1. bare W(110), reaction Mo(NtBu)2(NMe2)2 → Mo(NtBu)2(NMe2)* + NMe2* (Mo(NtBu)2(NMe2)2 = bis(tert-butylimido)bis(dimethylamido)molybdenum) at a full inhibitor layer of bis(dimethylamino)dimethylsilane (bound by SiMe2(NMe2)2 → SiC4H12N* + C2H6N*; 1.3 per nm²), less one molecule per cell,, 1.48 nm² cell, gas at 10 Pa: transition-state theory on r²SCAN+rVV10 (remark: not checked against measurements; an unconfirmed saddle; the inhibitors move aside, over an unknown barrier; with estimated vibrations) log10 of the rate constant of the reverse reaction in s⁻¹ at 250 °C 6.9, log10 of the reaction probability at 250 °C 0.0
2. bare (001) face of TiSi2 in the C54 structure (Strukturbericht notation), reaction [C4H9S]* + Ru(tmm)(CO)3 → [C4H9S]Ru(tmm)(CO)2* + CO (Ru(tmm)(CO)3 = tricarbonyl(trimethylenemethane)ruthenium) at a full inhibitor layer of butanethiol (bound by BuSH → C4H9S* + H*; 5.1 per nm²), less one molecule per cell,, 1.57 nm² periodic slab, gas held at 10 Pa: transition-state theory on optB88-vdW//r²SCAN+rVV10 (remark: not checked against measurements; a higher saddle may lie on the way; an unconfirmed saddle; other bonds change too; the slab has a lower form; with estimated vibrations) log10 of the rate constant of the reverse reaction in s⁻¹ at 250 °C 11.5
3. clean (0001) surface of cobalt, reaction C6H17N2Si* + H2 → SiMe2(NMe2)2 + H* at a full inhibitor layer of bis(dimethylamino)dimethylsilane (bound by SiMe2(NMe2)2 → SiC6H17N2* + ½ H2; 0.7 per nm²), 1.47 nm² periodic slab, gas held at 10 Pa: transition-state theory on rev-vdW-DF2//r²SCAN+rVV10 (remark: r2SCAN+rVV10 missed its lab check on layers' densities and losses; a higher saddle may lie on the way) log10 of the rate constant of the reverse reaction in s⁻¹ at 250 °C 6.1, log10 of the reaction probability at 250 °C -2.6
4. clean TiN(100), reaction Ru(dmbd)(CO)3 → Ru(dmbd)(CO)2* + CO* (Ru(dmbd)(CO)3 = tricarbonyl(2,3-dimethylbutadiene)ruthenium) at a full inhibitor layer of ethanol (bound by EtOH → C2H5O* + ½ H2; 6.7 per nm²), less one molecule per cell,, 1.78 nm² periodic slab, gas held at 10 Pa: transition-state theory on optB88-vdW//r²SCAN+rVV10 (remark: not checked against measurements; with estimated vibrations) log10 of the rate constant of the reverse reaction in s⁻¹ at 250 °C 4.0
5. AlN(0001) surface terminated by NH2 on three quarters of the top Al and by NH3 on the remaining quarter, reaction N-H* + MoOF4 → N-MoOF3* + HF, 1.00 nm² periodic slab, gas held at 10 Pa: transition-state theory on HSE06-D3(BJ)//r²SCAN+rVV10 (remark: r2SCAN+rVV10 missed its lab check on sticking probabilities; an unconfirmed saddle; other bonds change too; the polar slab has an unscreened field; the saddle may be that of another motion; with estimated vibrations) log10 of the rate constant of the reverse reaction in s⁻¹ at 250 °C 2.2, log10 of the reaction probability at 250 °C -0.4
6. bare Ru(0001), reaction SiH3(NiPr2) → SiH2(NiPr2)* + H* (SiH3(NiPr2) = (diisopropylamino)silane) at a full inhibitor layer of (dimethylamino)trimethylsilane (bound by SiMe3(NMe2) → SiC5H14N* + ½ H2; 1.9 per nm²), 1.57 nm² cell, gas at 10 Pa: transition-state theory on r²SCAN+rVV10 (remark: not checked against measurements; other bonds change too; the inhibitors move aside, over an unknown barrier; with estimated vibrations) log10 of the rate constant of the reverse reaction in s⁻¹ at 250 °C 11.2, log10 of the reaction probability at 250 °C 0.0
7. amorphous Si3N4 with 4.3 NH2 and 4.3 NH per 100 Å² of surface, reaction N-H* + SiCl4 → N-SiCl3* + HCl, 1.16 nm² periodic slab, gas held at 10 Pa: transition-state theory on HSE06-D3(BJ)//r²SCAN+rVV10 (remark: r2SCAN+rVV10 missed its lab check on sticking probabilities; its edge-sharing tetrahedra may be unusually reactive; one patch of a glass that a learned potential made; the adsorbed by-product has given its proton to another atom; the slab has a lower form) log10 of the rate constant of the reverse reaction in s⁻¹ at 250 °C -1.9
8. amorphous HfO2 with 6.7 OH per nm², reaction [C5H9O2]* + Hf(NMe2)4 → NMe2* + [C5H9O2]Hf(NMe2)3* (Hf(NMe2)4 = tetrakis(dimethylamido)hafnium) at a full inhibitor layer of pivalic acid (bound by tBuCOOH + OH* → C5H9O2* + H2O; 3.3 per nm²), 1.19 nm² cell, gas at 10 Pa: transition-state theory on HSE06-D3(BJ)//r²SCAN+rVV10 (remark: not checked against measurements; a chelated product may be lower; a higher saddle may lie on the way; a product has no bond to the surface, and might desorb; an unconfirmed saddle; one patch of a glass that a learned potential made; with estimated vibrations) log10 of the rate constant of the reverse reaction in s⁻¹ at 250 °C 2.1
9. amorphous Al2O3 film surface with an areal OH density of 7.2/nm², reaction [C4H7O2]* + MoCl5 → Cl* + [C4H7O2]MoCl4* at a full inhibitor layer of butanoic acid (bound by nPrCOOH + OH* → C4H7O2* + H2O; 4.5 per nm²), 1.11 nm² periodic slab, gas held at 10 Pa: transition-state theory on r²SCAN+rVV10 (remark: not checked against measurements; from a constrained structure, not a true saddle; in the adsorbed product the ligand only bridges to the surface; one patch of a glass that a learned potential made; the constraint may raise the top; the slab has a lower form; with estimated vibrations) log10 of the rate constant of the reverse reaction in s⁻¹ at 400 °C 5.5
10. bare Mo(110), reaction Ru(tmm)(CO)3 → C7H5O3Ru* + H* (by C-H scission; Ru(tmm)(CO)3 = tricarbonyl(trimethylenemethane)ruthenium), 1.12 nm² cell, gas at 10 Pa: transition-state theory on r²SCAN+rVV10 (remark: this method missed its lab check on sticking probabilities; with estimated vibrations) log10 of the rate constant of the reverse reaction in s⁻¹ at 250 °C 4.5, log10 of the reaction probability at 250 °C 0.0
11. bare Cu(111), reaction HfCp(NMe2)3 → C11H22HfN3* + H* (by C-H scission; HfCp(NMe2)3 = (cyclopentadienyl)tris(dimethylamido)hafnium), 0.88 nm² cell, gas at 10 Pa: transition-state theory on r²SCAN+rVV10 (remark: this method missed its lab check on sticking probabilities) log10 of the rate constant of the reverse reaction in s⁻¹ at 250 °C 10.6, log10 of the reaction probability at 250 °C -0.1
12. disordered RuO2 layer on Ru(0001), with 3.8 OH per nm² (a model of ruthenium's native oxide), reaction Ru(EtCp)2 → C14H17Ru* + H* (by C-H scission; Ru(EtCp)2 = bis(ethylcyclopentadienyl)ruthenium) at a full inhibitor layer of (dimethylamino)trimethylsilane (bound by SiMe3(NMe2) + H* → SiC3H9* + C2H7N; 2.5 per nm²), 1.57 nm² cell, gas at 10 Pa: transition-state theory on r²SCAN+rVV10 (remark: not checked against measurements; a product has no bond to the surface, and might desorb; from a constrained structure, not a true saddle; one patch of a glass that a learned potential made; with estimated vibrations) log10 of the rate constant of the reverse reaction in s⁻¹ at 250 °C 9.3
13. amorphous SiO2 film surface with an areal OH density of 4.1/nm², reaction O-H* + InCp → O-In* + CpH (InCp = (cyclopentadienyl)indium), 1.45 nm² periodic slab, gas held at 10 Pa: transition-state theory on ωB97M-V//r²SCAN+rVV10 (remark: r2SCAN+rVV10 missed its lab check on sticking probabilities; one patch of a glass that a learned potential made; the slab has a lower form) log10 of the rate constant of the reverse reaction in s⁻¹ at 250 °C 5.3, log10 of the reaction probability at 250 °C -4.3
14. a-Si2N2O with NH2, OH and NH surface densities of 1.7, 3.4 and 3.4 nm⁻², reaction O-H* + MoOCl4 → O-MoOCl3* + HCl, 1.18 nm² periodic slab, gas held at 10 Pa: transition-state theory on optB88-vdW//r²SCAN+rVV10 (remark: r2SCAN+rVV10 missed its lab check on sticking probabilities; its edge-sharing tetrahedra may be unusually reactive; one patch of a glass that a learned potential made; the adsorbed by-product has given its proton to another atom; the slab has a lower form) log10 of the rate constant of the reverse reaction in s⁻¹ at 250 °C 9.3
15. bare WC(0001), ending in W, reaction Ru(EtCp)2 → C14H17Ru* + H* (by C-H scission; Ru(EtCp)2 = bis(ethylcyclopentadienyl)ruthenium), 0.88 nm² periodic slab, gas held at 10 Pa: transition-state theory on optB88-vdW//r²SCAN+rVV10 (remark: r2SCAN+rVV10 missed its lab check on sticking probabilities; crowded by its periodic images) log10 of the rate constant of the reverse reaction in s⁻¹ at 250 °C 3.9, log10 of the reaction probability at 250 °C 0.0
16. wurtzite CoO(0001) with 5.7 bridging OH per nm² (a model of cobalt's native oxide), reaction C6H6N* + H2 → aniline + H* at a full inhibitor layer of aniline (bound by aniline + OH* → C6H6N* + H2O; 3.6 per nm²), 1.40 nm² cell, gas at 10 Pa: transition-state theory on HSE06-D3(BJ)//r²SCAN+rVV10 (remark: r2SCAN+rVV10 missed its lab check on layers' densities and losses; the reference surface relaxed to a lower form; the surface rearranged as it relaxed) log10 of the rate constant of the reverse reaction in s⁻¹ at 250 °C 9.9, activation energy from the local Arrhenius slope for gaseous product desorption at 250 °C 0.98 eV, log10 of the desorption rate constant of the gaseous product in s⁻¹ at 250 °C 8.5, log10 of the reaction probability at 250 °C -8.3